Task: estimate the r2SCAN+U result for BaEr₂CoO₅ in Immm, #71.
Answer: B_0 149 GPa